First-principles data

According to rVV10, nickel at the antimony position (3-fold site) in Sb2AsS2 (space group C2/m, no. 12) (substitution level 1/12) has a substitution energy of 1.36 eV.
At the OFR2 level, tin at the zinc position (8-fold site) in BaMg6Zn4 (space group P-6m2, no. 187) (substitution level 1/12) (remark: doubtful: it includes the strain energy of another functional's geometry) shows a substitution energy of -0.59 eV.
According to r²SCAN+D3(BJ)-ATM, P substituting for Te (site 1 of 5) in Cd5ZnSeTe5 (space group Cm) (1 in 15) has a substitution energy of 1.51 eV.
According to HSE06 hybrid DFT, hafnium at the niobium position in Mg2ScNbO6 (space group R3, no. 146) (substitution level 1/4) (remark: doubtful: it includes the strain energy of another functional's geometry) has a substitution energy of 1.45 eV.
At the DFT (PBEsol) level, lithium at the palladium position in Fe2RhPd (space group P4/mmm, no. 123) (substitution level 1/8) shows a substitution energy of 0.56 eV.
At the DFT (PBEsol) level, chlorine at the selenium position in BaAg2SnS3Se (space group P1, no. 1) (substitution level 1/4) shows a substitution energy of 0.10 eV.
According to WC, zirconium at the yttrium position (8-fold site) in Y5Si3 (space group P63/mcm, no. 193) (substitution level 1/20) (remark: doubtful: it includes the strain energy of another functional's geometry) has a substitution energy of 0.15 eV.
According to MACE-MPA-0 (machine-learned potential), boron at the nitrogen position in WC-type TaN (substitution level 1/18) has a substitution energy of 2.54 eV.
According to r2SCAN meta-GGA, Co substituting for Ni in NbNiTe5 (space group P21/m) (1 in 4) (remark: doubtful: it includes the strain energy of another functional's geometry) has a substitution energy of 0.48 eV.
At the GAM level, tungsten at the tantalum position in TaS2 (space group R-3m, no. 166) (substitution level 1/8) (remark: doubtful: it includes the strain energy of another functional's geometry) shows a substitution energy of 1.67 eV.
At the SevenNet-0 (machine-learned potential) level, rhodium at the cobalt position in IrCo2Ni (space group P4/mmm, no. 123) (substitution level 1/16) shows a substitution energy of -0.10 eV.
According to HSE06 hybrid DFT, gallium at the germanium position in Ti3Ge (space group I4/mmm, no. 139) (substitution level 1/9) has a substitution energy of 0.28 eV.
At the HSE06 hybrid DFT level, cadmium at the mercury position (site 2 of 5) in Hg5ZnS6 (space group P3m1, no. 156) (substitution level 1/20) (remark: doubtful: it includes the strain energy of another functional's geometry) shows a substitution energy of -1.06 eV.
At the r2SCAN meta-GGA level, gallium at the boron position (10-fold site) in Mo5B3 (space group Fmmm, no. 69) (substitution level 1/12) shows a substitution energy of 0.66 eV.
At the HSE06 hybrid DFT level, phosphorus at the selenium position (next to 1 Ba, 3 Sn and 2 Sr) in BaSrSn2Se4 (space group P2/m, no. 10) (substitution level 1/16) (remark: doubtful: it includes the strain energy of another functional's geometry) shows a substitution energy of 2.26 eV.
According to WC, rubidium at the potassium position (site 1 of 2) in K2TlAsCl6 (space group R3, no. 146) (substitution level 1/6) (remark: doubtful: it includes the strain energy of another functional's geometry) has a substitution energy of -0.04 eV.
At the BEEF-vdW level, ruthenium at the gallium position (site 2 of 2) in CaGa4O7 (space group C2/c, no. 15) (substitution level 1/16) (remark: doubtful: it includes the strain energy of another functional's geometry) shows a substitution energy of 4.95 eV.
According to DFT (PBEsol), antimony at the magnesium position (site 1 of 2) in ordered Mg0.75Cd0.25O (space group Pmn21, no. 31) (substitution level 1/12) has a substitution energy of 4.98 eV.
According to HSE06 hybrid DFT, zinc at the magnesium position in MgTi (space group P4/nmm, no. 129) (substitution level 1/18) (remark: doubtful: it includes the strain energy of another functional's geometry) has a substitution energy of -0.28 eV.
At the r2SCAN meta-GGA level, molybdenum at the aluminum position (12-fold site) in ε-Fe5Al8 (substitution level 1/16) (remark: doubtful) shows a substitution energy of 1.34 eV.
At the r2SCAN meta-GGA level, Cr substituting for Mo (site 2 of 2) in Mo2Ru3Co3 (space group P-6m2) (1 in 6) shows a substitution energy of 0.76 eV.
At the DFT (PBEsol) level, magnesium at the sodium position in CsNaPH (space group P3m1, no. 156) (substitution level 1/9) shows a substitution energy of 0.53 eV.
According to SevenNet-0 (machine-learned potential), titanium at the vanadium position (site 2 of 2) in V3Mo8 (space group C2/m, no. 12) (substitution level 1/9) has a substitution energy of -0.39 eV.
According to r2SCAN meta-GGA, sulfur at the oxygen position (next to 1 Ge, 1 Hf and 1 Si) in HfGeSi2O8 (space group Cmm2, no. 35) (substitution level 1/16) has a substitution energy of 4.42 eV.
According to r²SCAN+SOC, germanium at the tin position in Cu2Sn (space group P4/nmm, no. 129) (substitution level 1/8) (remark: doubtful: it includes the strain energy of another functional's geometry) has a substitution energy of 0.28 eV.
According to DFT (PBEsol), Sb substituting for Ge (site 5 of 6) in Ge6C (space group C2/m) (1 in 24) has a substitution energy of 0.76 eV.
According to PET-OMat-S (machine-learned potential), Ge substituting for Au in Nb3Au (space group Pm-3n) (1 in 8) has a substitution energy of -0.74 eV.
According to PET-OMat-S (machine-learned potential), chromium at the tantalum position in anti-CdI2-type Ta2C (substitution level 1/18) has a substitution energy of 1.32 eV.
According to WC, silver at the rhodium position (site 1 of 3) in La2Rh4Ge3Si (space group P-4m2, no. 115) (substitution level 1/16) (remark: doubtful: it includes the strain energy of another functional's geometry) has a substitution energy of 1.44 eV.
At the mBEEF level, W substituting for Mo (11-fold site) in Mo3Al8 (space group C2/m) (1 in 9) (remark: doubtful: it includes the strain energy of another functional's geometry) shows a substitution energy of 0.65 eV.
At the SevenNet-l3i5 (machine-learned potential) level, As substituting for Se (site 1 of 3) in La3AgSiSe7 (space group P63) (1 in 28) shows a substitution energy of 1.52 eV.
At the r2SCAN meta-GGA level, selenium at the oxygen position in Cu6ZnO8 (space group I4/mmm, no. 139) (substitution level 1/16) shows a substitution energy of 2.77 eV.